DFT results

DFT (PBE) predicts that the W-Mo compound WMo<sub>2</sub> in Fmmm (+2% uniaxial strain along [010]) has a density of electronic states g(E) within roughly 0.2 eV on either side of the Fermi level of 0.583 states/eV per atom, an E<sub>strained</sub> − E<sub>unstrained</sub> of 5.678 meV/atom and a longitudinal stress in uniaxial tension (+) or compression (−) of 5.941 GPa.
DFT (PBEsol) predicts that orthorhombic MgCuO2 in Amm2 has a calculated E<sub>g</sub> of 0.00 eV.
DFT (PBEsol) gives lanthanum cobalt vanadium sulfide (La<sub>2</sub>CoVS<sub>6</sub>) in P4/mmm a cell length a of 6.342 angstrom, a c-axis length of 4.579 angstrom, a ρ of 5.229 g/cm³ and a mean nearest-neighbour distance of 2.414 angstrom.
DFT (PBE) gives a nanosheet of GaSe (gallium monoselenide) an ionisation energy of 5.84 eV.
DFT (r2SCAN) predicts that magnesium manganese selenide (MgMnSe<sub>2</sub>) in P-4m2 (at 1 GPa) has a max. atomic spin moment m<sub>s</sub> of 4.252 μB.
DFT (r2SCAN) predicts that antiperovskite Ca<sub>3</sub>SnO in Pm-3m (on the lattice of Ca3PbO) has a mean nearest-neighbour distance of 2.624 angstrom and an average of the 12 shortest interatomic distances from the Sn site of 3.427 angstrom.
DFT (r2SCAN) predicts that zirconium titanium vanadium oxide (ZrTiV<sub>2</sub>O<sub>8</sub>) in C222 (-0.5% uniaxial strain along [100]) has a total magnetic moment per atom of 0.17 μ_B/atom.
DFT (r2SCAN) gives tantalum niobium carbide (Ta<sub>2</sub>Nb<sub>3</sub>C<sub>5</sub>) in Immm (-0.75% uniaxial strain along [100]) a mean atomic volume of 11.2 A^3/atom.
EAM (force field) predicts that the Zr-Pd compound ZrPd<sub>5</sub> in F-43m has a K<sub>0</sub> of 185 GPa.
DFT (PBE) gives the Er-Y-Fe-In compound Er<sub>3</sub>Y<sub>7</sub>FeIn<sub>3</sub> in P6<sub>3</sub>/mmc a cell length a of 9.694 angstrom and a c-axis length of 9.666 angstrom.
BLYP gives yttrium zinc gallium oxide (YZnGaO<sub>4</sub>) in R3m (-0.8% biaxial strain in the (10-10) plane) a conduction-band effective mass of 0.37 m0.
PET-OMat-S (machine-learned potential) gives bismuth iron aluminum oxide (Bi<sub>2</sub>FeAlO<sub>6</sub>) in P4/mmm (at 12 GPa) a mean atomic volume of 10.5 A^3/atom.
DFT (LDA) predicts that a nanosheet of GeBiSbSe<sub>4</sub> (remark: doubtful) has an E<sub>vac</sub> − E<sub>F</sub> of 5.75 eV.
WC gives scandium indium gallium nitride (Sc<sub>2</sub>InGaN<sub>4</sub>) in Fmmm (remark: doubtful: it includes the strain energy of another functional's geometry) a formation enthalpy of -0.98 eV atom⁻¹.
DFT (LDA) predicts that In2Ga2Se3Te in P3m1 (+1% biaxial strain in the (0001) plane) has an E<sub>strained</sub> − E<sub>unstrained</sub> of 1.269 meV/atom and an average in-plane stress (tensile positive) of 0.727 GPa.
DFT (r2SCAN) predicts that hafnium zirconium titanium oxide (HfZrTi<sub>2</sub>O<sub>8</sub>) in C222 (+3% uniaxial strain along [010]) has a cell length a of 5.455 angstrom, a unit cell dimension b of 10.42 angstrom, a c-axis length of 5.456 angstrom, a ρ of 5.285 g/cm³, a mean nearest-neighbour distance of 1.990 angstrom and a shortest Hf–neighbor distance in the first coordination shell of 2.012 angstrom.
DFT (PBE) predicts that hafnium titanium oxide (HfTi<sub>3</sub>O<sub>8</sub>) in C2/m has a calculated E<sub>g</sub>^dir of 2.001 eV.
optB88-vdW predicts that ZrVSi2 in Pmmm has a density of electronic states g(E) within roughly 0.2 eV on either side of the Fermi level of 0.764 states/eV per atom.
r²SCAN+D4 predicts that H<sub>4</sub>AsF in P6<sub>3</sub>mc has a conduction-band effective mass of 0.60 m0.
PBE+U predicts that sodium lithium iron fluoride (NaLiFeF<sub>5</sub>) in P-1 has a formation enthalpy of -2.93 eV atom⁻¹.
SevenNet-l3i5 (machine-learned potential) predicts that TiNbSi4 in F222 (remark: without LO-TO splitting) has an ω<sub>max</sub>(Γ) of 433 cm^-1.
DFT (r2SCAN) predicts that Au<sub>2</sub>ZnSiS<sub>4</sub> in I-42m has a cell length a of 5.288 angstrom, a c-axis length of 11.70 angstrom, a ρ of 6.252 g/cm³, a mean nearest-neighbour distance of 2.265 angstrom, a shortest Zn–neighbor distance in the first coordination shell of 2.360 angstrom and a d<sub>max</sub> from Zn to its first coordination shell of 2.360 angstrom.
DFT (PBEsol) predicts that Sn<sub>3</sub>Ge<sub>3</sub>N<sub>8</sub> in P-6 (-1% uniaxial strain along [1-100]) has a mean atomic volume of 14.1 A^3/atom.
optB88-vdW predicts that indium scandium manganese oxide (InScMn<sub>2</sub>O<sub>6</sub>) in P-3m1 (spins alternating (0001) planes) has a calculated E<sub>g</sub> of 0.00 eV.